Calculated properties

FeBiCa2O6 (111) surface [C2/m], O termination above O and O, from the bulk band edges
functional: r2SCAN+U
ionization energy: 5.94 eV